Compound  Space group  System  Functional  Remark  Result
Mo((CH3)3CN)(N(CH3)2) adsorbed on Mo(110)  -  -  r2SCAN+rVV10//rev-vdW-DF2  the same calculation in rev-vdW-DF2 missed its lab check  E_f (vs. Mo(s), CH4(g), NH3(g), H2(g)) 2.91 eV
otherwise clean Si0.5Ge0.5(001)-(2×1) coherently strained to Si (−2.0% strain)  -  reaction Cl* + H* → HCl(g) (recombinative desorption) at the two atoms of one dimer (Ge-Cl and Ge-H), periodic surface cell, 2.36 nm²  transition-state theory on HSE06-D3(BJ)//r2SCAN+rVV10  r2SCAN+rVV10 missed its lab check on barriers; one random arrangement of the alloy; the products lie above the transition state; the reference surface relaxed to a lower form  log₁₀ of the first-order rate constant for barrier crossing at 400 °C, in s⁻¹ 0.8; log₁₀ of the first-order rate constant for barrier crossing at 600 °C, in s⁻¹ 3.6; log₁₀ of the first-order rate constant for barrier crossing at 800 °C, in s⁻¹ 5.4; log₁₀ of the first-order rate constant for barrier crossing at 1000 °C, in s⁻¹ 6.7
diamond cubic silicon  Fd-3m  Ir interstitial, net charge -1 e  DFT-r2SCAN  such values missed their lab check; one k-point can split like atoms by about 0.3 eV; the frozen core may make Si's shifts 10 to 20% too large  mean initial-state Si 2p binding energy shift of 6 atoms at 2.4 Å from the defect centre, relative to the pristine crystal -0.32 eV; Si 2p initial-state CLS (binding-energy scale, perfect-crystal reference) of one atom at a distance of 2.9 Å from the defect centre -0.17 eV; mean initial-state Si 2p binding energy shift of 3 atoms at 3.2 Å from the defect centre, relative to the pristine crystal -0.32 eV; mean initial-state Si 2p binding energy shift of 2 atoms at 3.9 Å from the defect centre, relative to the pristine crystal -0.33 eV; initial-state ΔE_B(Si 2p), defective minus perfect crystal, for a single atom 4.0 Å from the defect centre (lower signed value of 2 site types there) -0.33 eV; initial-state Si 2p core-level binding energy shift relative to the pristine crystal for an atom 4.0 Å from the defect center (higher value of 2 inequivalent site types at that distance) -0.26 eV
bare NiSi (010) substrate (Pnma axes, b < a, c)  -  surface Si atom (bonded to 4 Ni and Si, and to Si of the adsorbate; 0.1 Å above the adsorbate-free surface's top heavy atom) beside reacted SiHCl3 (split into Cl2HSi (on Ni and Si) and Cl (on Si)), 0.89 nm⁻² coverage  r2SCAN on r2SCAN+rVV10 geometries  the thin slab distorts; the surface is metastable, as it has a lower form; other products may be lower  Si Bader charge (ground state) 0.47 e; Si Bader charge (core-hole state, incl. hole charge) -0.77 e
an isolated pair of neutral Si and Te atoms  -  lowest electronic state found, spin-unrestricted  scalar-relativistic r2SCAN  -  total spin squared ⟨S²⟩ at an interatomic distance of 0.25 Å 0.00; total spin squared ⟨S²⟩ at an interatomic distance of 0.3 Å 0.00; total spin squared ⟨S²⟩ at an interatomic distance of 0.35 Å 0.00; total spin squared ⟨S²⟩ at an interatomic distance of 0.4 Å 0.42; total spin squared ⟨S²⟩ at an interatomic distance of 0.45 Å 6.01; total spin squared ⟨S²⟩ at an interatomic distance of 0.5 Å 2.01
carbon substituted for one ruthenium atom 4.2 Å beneath the CsCl-type RuSi(110) surface terminated by both ruthenium and silicon  -  optimized geometry has C off its nominal site  rev-vdW-DF2  this method missed its lab check on pure metals  substitution energy E_subst with CH4 gas minus 2 H2 as the C source and solid Ru as the Ru sink 4.91 eV
Sr3Hf2O7 member of the Ruddlesden-Popper homologous series  -  (001) thin film, -2% in-plane biaxial strain, C2/c, ideal Ruddlesden-Popper setting with a ≤ b  DFT (LDA)  not checked against measurements  a 3.964 angstrom; unit cell parameter b 3.964 angstrom; c 21.098 angstrom; V per formula unit 165.72 Å^3; average M–X–M angle between connected octahedra 156.2 °; largest deviation of α, β or γ from 90° 0.3 °
O diffusion along the coincidence interface of Mo(110) with Ta-terminated WC-type TaN(0001)  -  matched at 15:14 surface cells, rotated by 0.4°, TaN strained by 1.4% and -0.7%  DFT-PBEsol  the same calculation in r2SCAN missed its lab check; an idealized interface  energy difference between substitutional O and the most stable state of O there 1.51 eV; energy difference between interstitial O and the most stable state of O there 0.00 eV
gas-phase reaction GaH3(NCMe) → GaH3 + MeCN  -  NCMe: acetonitrile  a collision-limit estimate on ωB97M-V//PBE0-D3(BJ)  not checked against measurements  common logarithm of an upper bound on the high-pressure-limit rate constant in s⁻¹ at 200 °C 10.3; common logarithm of an upper bound on the high-pressure-limit rate constant in s⁻¹ at 300 °C 11.3; common logarithm of an upper bound on the high-pressure-limit rate constant in s⁻¹ at 400 °C 12.1
(101)-oriented alpha-cristobalite SiO2 with 4.9 Q3 Si-OH surface sites per nm²  -  band of the bend of OH bonded to two Hf (mixed with the Hf-O stretch of OH bonded to two Hf; the lower in wavenumber of 2 such; one mode per cell) at the reacting site after the step Hf-O-H* + HfCl4 → Hf-O-HfCl3* + HCl (earlier: HfCl4 binds at O-H and loses Cl as HCl, then H2O replaces the grafted group's Cl with OH, releasing HCl (three times)), supercell cross-section 1.6 nm²  DFT-PBEsol  not checked against measurements; the product may have lower forms  per-cell infrared absorption intensity for light polarized normal to the surface 15 km/mol
N on O's site in amorphous In-Ga-Zn oxide (In:Ga:Zn = 1:1:4)  -  at an O site originally bonded to Ga at 1.83 Å, Zn at 1.98 Å, In at 2.05 Å, Fermi level at the conduction band minimum, against ½N2 and ½O2  DFT-HSE06  a learned potential made the glass; not checked against measurements, and a related check on crystals missed; a single hole may be bound too weakly; one site in one model  E_form, charge state 0 4.78 eV
gas-phase dissociation Ta(NtBu) → Ta + NtBu  -  -  ωB97M-V//ωB97X-D3(BJ)  not checked against measurements; unsure, as CCSD(T) disagrees; an atom's spin-orbit lowering may be too small  dissociation energy at 0 K 5.51 eV